DFT results

- clean Co(0001) surface, reaction Mo(NtBu)2(NMe2)2 → C12H29MoN4* + H* (by C-H scission; Mo(NtBu)2(NMe2)2 = bis(tert-butylimido)bis(dimethylamido)molybdenum), 1.47 nm² cell, gas at 10 Pa: transition-state theory on r2SCAN+rVV10 (remark: this method missed its lab check on sticking probabilities; assumes that the H is carried off; with estimated vibrations) log10 of the net rate per site in s⁻¹, ignoring competing reactions (150 °C) 4.1, log10 of the net rate per site in s⁻¹, ignoring competing reactions (250 °C) 4.1, log10 of the net rate per site in s⁻¹, ignoring competing reactions (350 °C) 4.1, log10 of the net rate per site in s⁻¹, ignoring competing reactions (450 °C) 4.0
- pristine (110) surface of NiAl, reaction MoF6 → MoF5* + F*, 0.92 nm² cell: rev-vdW-DF2//r2SCAN+rVV10 (remark: r2SCAN+rVV10 missed its lab check on barriers; a higher saddle may lie on the way; a lower path may exist; other bonds change too) transition-state energy (relative to the separated reactants) -2.53 eV
- bare WC(0001) with W termination, reaction HfCp(NMe2)3 → C11H22HfN3* + H* (by C-H scission; HfCp(NMe2)3 = (cyclopentadienyl)tris(dimethylamido)hafnium), 0.88 nm² cell: r2SCAN+rVV10 (remark: crowded by its periodic images) C-H distance at the transition state (a bond that the reaction breaks) 1.52 Å, lower bound on the transition state's imaginary frequency 1136 cm-1, zero-point correction to the transition-state energy (relative to the separated reactants) -0.13 eV
- a-WO3 surface (4.1 OH nm⁻²) representing the native oxide of tungsten, reaction MoCl5 → MoCl4* + Cl* at a full inhibitor layer of trimethoxy(propyl)silane (bound by Si(nPr)(OMe)3 + H* → SiC5H13O2* + CH4O; 2.0 per nm²), less one molecule per cell,, 1.46 nm² cell: optB88-vdW//r2SCAN+rVV10 (remark: not checked against measurements; in the adsorbed product the ligand only bridges to the surface; one patch of a glass that a learned potential made) reaction energy (from the separated reactants to the adsorbed products) -0.88 eV
- clean c-TaN(100), distorted, bis(ethylcyclopentadienyl)ruthenium adsorbed, 1.54 nm² cell: transition-state theory on rev-vdW-DF2//r2SCAN+rVV10 (remark: not checked against measurements; a structure isn't fully relaxed; its electronic state is in doubt; the ideal slab's distortion is peculiar to this cell) Arrhenius activation energy of molecular desorption (250 °C) 0.82 eV, log10 of the rate constant of molecular desorption in s⁻¹ (150 °C) 7.7, log10 of the rate constant of molecular desorption in s⁻¹ (250 °C) 9.6, log10 of the rate constant of molecular desorption in s⁻¹ (350 °C) 10.9, log10 of the rate constant of molecular desorption in s⁻¹ (450 °C) 11.8
- Mo(110) surface covered by half a monolayer of oxygen on triply coordinated sites in a (2×1) pattern, reaction Ru(tmm)(CO)3 → Ru(tmm)(CO)2* + CO* (Ru(tmm)(CO)3 = tricarbonyl(trimethylenemethane)ruthenium), 1.12 nm² cell: optB88-vdW//r2SCAN+rVV10 (remark: r2SCAN+rVV10 missed its lab check on barriers) transition-state energy (relative to the separated reactants) -0.41 eV
- clean W(110) surface, reaction Al(iBu)3 → Al(iBu)2* + iBu* (Al(iBu)3 = triisobutylaluminium) at a full inhibitor layer of (dimethylamino)trimethylsilane (bound by SiMe3(NMe2) → SiC5H14N* + ½ H2; 2.0 per nm²), less one molecule per cell,, 1.48 nm² cell: r2SCAN+rVV10 (remark: not checked against measurements; from a constrained structure, not a true saddle) transition-state energy (relative to the separated reactants) -2.03 eV, shift of the transition-state energy by the inhibitor (inhibited less uninhibited surface, each at its best site) 1.00 eV
- a-HfO2 with an OH site density of 6.7 sites/nm², reaction O-H* + Hf(NEtMe)4 → O-Hf(NEtMe)3* + HNEtMe (Hf(NEtMe)4 = tetrakis(ethylmethylamido)hafnium) at a full inhibitor layer of ethanol (bound by EtOH + OH* → C2H5O* + H2O; 5.9 per nm²), 1.19 nm² cell, gas at 10 Pa: transition-state theory on r2SCAN+rVV10 (remark: not checked against measurements; a lower path may exist; crowded by its periodic images; from a constrained structure, not a true saddle; one patch of a glass that a learned potential made; the final products' energy is unknown; with estimated vibrations) log10 of the net rate per site in s⁻¹, ignoring competing reactions (150 °C) -58.3, log10 of the net rate per site in s⁻¹, ignoring competing reactions (250 °C) -48.5, log10 of the net rate per site in s⁻¹, ignoring competing reactions (350 °C) -41.9
- a-Si3N4 with 4.3 F/nm² and 4.3 NH/nm², reaction Ru(PhEt)(Et-chd) → Ru(PhEt)* + Et-chd (Ru(PhEt)(Et-chd) = (1-ethyl-1,4-cyclohexadiene)(ethylbenzene)ruthenium), 1.16 nm² cell, gas at 10 Pa: transition-state theory on rev-vdW-DF2//r2SCAN+rVV10 (remark: this method missed its lab check on sticking probabilities; a higher saddle may lie on the way; a lower path may exist; an approximate top, which may be no true saddle; crowded by its periodic images; its edge-sharing tetrahedra may be unusually reactive; one patch of a glass that a learned potential made; the slab has a lower form) Arrhenius activation energy of the reaction from the adsorbed state (250 °C) 2.01 eV, log10 of the rate constant of the reaction from the adsorbed state in s⁻¹ (250 °C) -5.5
- clean Pt(111) surface, reaction HfCl4 → HfCl3* + Cl* at a full inhibitor layer of pyridine (bound by pyridine → C5H4N* + ½ H2; 4.2 per nm²), 1.67 nm² cell, gas at 10 Pa: transition-state theory on rev-vdW-DF2//r2SCAN+rVV10 (remark: not checked against measurements; the inhibitors move aside, over an unknown barrier; the product can fall back, so it assumes a further step that takes 1 s; with estimated vibrations) log10 of the net rate per site in s⁻¹, ignoring competing reactions (150 °C) -29.5, log10 of the net rate per site in s⁻¹, ignoring competing reactions (250 °C) -26.2, log10 of the net rate per site in s⁻¹, ignoring competing reactions (350 °C) -24.0
- pristine (100) surface of TiN, reaction Ir(acac)3 → IrC5H7O2* + C5H7O2* + C5H7O2* (in which further bonds part too; Ir(acac)3 = tris(acetylacetonato)iridium), 1.78 nm² cell, gas at 10 Pa: transition-state theory on rev-vdW-DF2//r2SCAN+rVV10 (remark: this method missed its lab check on sticking probabilities; a structure isn't fully relaxed; the adsorbed molecule has a nearly broken bond) Arrhenius activation energy of the reaction from the adsorbed state (250 °C) 0.15 eV, log10 of the rate constant of the reaction from the adsorbed state in s⁻¹ (250 °C) 12.6
- hydroxylated rutile SnO2(110) carrying 4.7 terminal OH per nm² and 4.7 bridging OH per nm², reaction O-H* + HfCl4 → O-HfCl3* + HCl, 1.29 nm² cell, gas at 10 Pa: transition-state theory on r2SCAN+rVV10 (remark: not checked against measurements; sensitive to the slab's thickness) Arrhenius activation energy of desorption of the gaseous product (250 °C) 0.35 eV, log10 of the prefactor of desorption of the gaseous product in s⁻¹ (250 °C) 15.5, log10 of the rate constant of desorption of the gaseous product in s⁻¹ (250 °C) 12.1
- a-InGaZnO4 with an OH site density of 6.9 sites/nm², reaction O-H* + Ru(PhEt)(Et-chd) → O-Ru(Et-chd)(PhEt·H)* (Ru(PhEt)(Et-chd) = (1-ethyl-1,4-cyclohexadiene)(ethylbenzene)ruthenium), 1.16 nm² cell: r2SCAN+rVV10 (remark: this method missed its lab check on barriers; a higher saddle may lie on the way; a lower path may exist; an unconfirmed saddle; crowded by its periodic images; one patch of a glass that a learned potential made; the slab has a lower form) activation barrier (from the adsorbed state) 1.33 eV, transition-state energy (relative to the separated reactants) 0.07 eV
- Ge(100)-(2×1) with H-Ge-Ge-H surface dimers (one H per dimer atom), B2H6 adsorbed, 1.28 nm² cell: r2SCAN+rVV10 shortest distance from the molecule's B to the surface's H 2.88 Å
- (2×1)-reconstructed Si(100) with each dimer capped by one NH2 and one H (NH2 groups all on the same side of the row), reaction Si-H* + MoOCl4 → Si-(MoOCl4·H)*, 1.18 nm² cell, gas at 10 Pa: transition-state theory on HSE06-D3(BJ)//r2SCAN+rVV10 (remark: r2SCAN+rVV10 missed its lab check on sticking probabilities; an electron probably moves on adsorption; with estimated vibrations) log10 of the rate constant of the reaction from the adsorbed state in s⁻¹ (250 °C) 1.5
- OH-terminated a-MoO3 (4.1 OH/nm²) as a model for molybdenum native oxide, reaction MoCl5 → MoCl4* + Cl* at a full inhibitor layer of (dimethylamino)trimethylsilane (bound by SiMe3(NMe2) + H* → SiC3H9* + C2H7N; 2.7 per nm²), less one molecule per cell,, 1.46 nm² cell, gas at 10 Pa: transition-state theory on rev-vdW-DF2//r2SCAN+rVV10 (remark: not checked against measurements; a structure isn't fully relaxed; a surface atom is drawn up, over an unknown barrier; from a constrained structure, not a true saddle; one patch of a glass that a learned potential made; the product can fall back, so it assumes a further step that takes 1 s; with estimated vibrations) log10 of the net rate per site in s⁻¹, ignoring competing reactions (250 °C) -7.8, log10 of the net rate per site in s⁻¹, ignoring competing reactions (400 °C) -9.1, log10 of the net rate per site in s⁻¹, ignoring competing reactions (550 °C) -9.9
- amorphous Al2O3 surface with 7.2 F atoms per nm², reaction RuCp2 → Ru(C5H5)* + C5H5* (RuCp2 = bis(cyclopentadienyl)ruthenium), 1.11 nm² cell: optB88-vdW//r2SCAN+rVV10 (remark: r2SCAN+rVV10 missed its lab check on barriers; a lower path may exist; a structure isn't fully relaxed; one patch of a glass that a learned potential made; the slab has a lower form) activation barrier (from the adsorbed state) 3.06 eV, transition-state energy (relative to the separated reactants) 1.98 eV
- hydroxylated wz-ZnO(0001) slab with a bridging OH surface density of 5.6 nm⁻², reaction [C6H6N]* + MoCl5 → Cl* + [C6H6N]MoCl4 at a full inhibitor layer of aniline (bound by aniline + OH* → C6H6N* + H2O; 4.9 per nm²), less one molecule per cell,, 1.44 nm² cell, gas at 10 Pa: transition-state theory on HSE06-D3(BJ)//r2SCAN+rVV10 (remark: not checked against measurements; from a constrained structure, not a true saddle; in the adsorbed product the ligand only bridges to the surface; its electronic state is in doubt; other bonds change too; the polar slab has an unscreened field; the reference layer relaxed to a lower form; with estimated vibrations) log10 of the reverse rate constant in s⁻¹ (400 °C) -3.8
- OH-passivated 4H-SiC(0001) (one Si–OH bond per topmost Si), (cyclopentadienyl)tris(dimethylamido)hafnium adsorbed, 0.98 nm² cell, gas at 10 Pa: transition-state theory on r2SCAN+rVV10 (remark: not checked against measurements; on the hexagonally stacked one of this polytype's two terraces) log10 of the equilibrium fractional coverage by the intact molecule, ignoring reactions (250 °C) -8.7
- hydroxylated h-La2O3(0001) with 10.0 OH nm⁻², reaction [C4H9S]* + MoO2Cl2 → Cl* + [C4H9S]MoO2Cl at a full inhibitor layer of butanethiol (bound by BuSH + OH* → C4H9S* + H2O; 5.8 per nm²), less one molecule per cell,, 1.20 nm² cell, gas at 10 Pa: transition-state theory on HSE06-D3(BJ)//r2SCAN+rVV10 (remark: not checked against measurements; from a constrained structure, not a true saddle; other bonds change too; the products lie above the transition state; the slab has a lower form; the surface has many forms, and lower ones may exist; with estimated vibrations) log10 of the rate constant of the reaction from the adsorbed state in s⁻¹ (400 °C) 11.5, log10 of the reaction probability per collision (400 °C) -1.1
- a-SiO2 with an OH site density of 4.1 sites/nm², reaction [C8H17O3P]H* + MoO2Cl2 → [C8H17O3P]MoO2Cl* + HCl at a full inhibitor layer of octylphosphonic acid (bound by OctPO3H2 + OH* → PC8H18O3* + H2O; 4.1 per nm²), 1.45 nm² cell, gas at 10 Pa: transition-state theory on ωB97M-V//r2SCAN+rVV10 (remark: not checked against measurements; a chelated product may be lower; one patch of a glass that a learned potential made; the separated products may be too high; the slab has a lower form; with estimated vibrations) Arrhenius activation energy of desorption of the gaseous product (400 °C) 0.65 eV, log10 of the rate constant of desorption of the gaseous product in s⁻¹ (400 °C) 11.1
- clean Cu(111) surface, reaction HfCp(NMe2)3 → C11H22HfN3* + H* (by C-H scission; HfCp(NMe2)3 = (cyclopentadienyl)tris(dimethylamido)hafnium) at a full inhibitor layer of (dimethylamino)dimethyl(octyl)silane (bound by SiMe2(nOct)(NMe2) → SiC12H28N* + ½ H2; 1.3 per nm²), less one molecule per cell,, 1.48 nm² cell, gas at 10 Pa: transition-state theory on optB88-vdW//r2SCAN+rVV10 (remark: not checked against measurements; assumes that the H is carried off; with estimated vibrations) log10 of the net rate per site in s⁻¹, ignoring competing reactions (150 °C) 4.1, log10 of the net rate per site in s⁻¹, ignoring competing reactions (250 °C) 4.1, log10 of the net rate per site in s⁻¹, ignoring competing reactions (350 °C) 4.0
- clean Ru(0001) surface, reaction [C6H6O3P]* + Ru(tmm)(CO)3 → [C6H6O3P]Ru(tmm)(CO)2* + CO (Ru(tmm)(CO)3 = tricarbonyl(trimethylenemethane)ruthenium) at a full inhibitor layer of phenylphosphonic acid (bound by PhPO3H2 → PC6H6O3* + ½ H2; 1.9 per nm²), 1.57 nm² cell, gas at 10 Pa: transition-state theory on r2SCAN+rVV10 (remark: not checked against measurements; with estimated vibrations) log10 of the prefactor of the reaction from the adsorbed state in s⁻¹ (250 °C) 12.5, Arrhenius activation energy of desorption of the gaseous product (250 °C) 0.40 eV, log10 of the prefactor of desorption of the gaseous product in s⁻¹ (250 °C) 14.6, log10 of the rate constant of desorption of the gaseous product in s⁻¹ (250 °C) 10.7
- Ru(0001) surface covered by disordered RuO2 with 3.8 OH/nm² (Ru native-oxide model), tetrakis(dimethylamido)hafnium adsorbed on a full inhibitor layer of pyridine (bound by pyridine → pyridine*; 1.9 per nm²), less one molecule per cell,, 1.57 nm² cell: rev-vdW-DF2//r2SCAN+rVV10 (remark: not checked against measurements; its electronic state is in doubt; one patch of a glass that a learned potential made) molecular adsorption energy (negative if bound) -1.70 eV
- a-Ta2O5/O-Mo(PhEt)(PhEt·H)* with 4.7 OH nm⁻², formed via O-H* + Mo(PhEt)2 → O-Mo(PhEt)(PhEt·H)*, reaction Mo(PhEt)(PhEt·H)* + H2 → MoH(PhEt)(PhEt·H)* + H* (with that H on an atom that held the fragment), 1.27 nm² cell: HSE06-D3(BJ)//r2SCAN+rVV10 (remark: not checked against measurements; one patch of a glass that a learned potential made; the precursor's own reaction is doubtful; the reference surface isn't in its lowest form; the slab has a lower form; the surface rearranged as it relaxed) reaction energy (from the separated reactants to the adsorbed products) 0.91 eV
- model of the native oxide film on cobalt, wurtzite CoO(0001) with bridging OH at a surface density of 5.7 nm⁻², reaction O-H* + Mo(NtBu)2(NMe2)2 → O-Mo(NtBu)2(NMe2)* + HNMe2 (Mo(NtBu)2(NMe2)2 = bis(tert-butylimido)bis(dimethylamido)molybdenum), 1.40 nm² cell: r2SCAN+rVV10 length of the new Mo-O bond in the product 1.84 Å
- Si0.5Ge0.5(100), with OH on each dimer's Si and H on its Ge, on alternate sides of the row versus amorphous Si3N4 with 4.3 NH2 and 4.3 NH per nm², initial uptake of MoF6 with no inhibitor, precursor at 10 Pa: transition-state theory on HSE06-D3(BJ)//r2SCAN+rVV10 (no better than guessing on published processes) (remark: r2SCAN+rVV10 missed its lab check on sticking probabilities; first steps on ideal surfaces, not a film's selectivity; one patch of a glass that a learned potential made; the slab has a lower form; this approach missed its lab check on selectivity) log10 of the uptake rate on hydroxylated SiGe over that on Si3N4 (250 °C) 0.7, log10 of the uptake rate on hydroxylated SiGe over that on Si3N4 (400 °C) 1.6, log10 of the uptake rate on hydroxylated SiGe over that on Si3N4 (550 °C) 2.0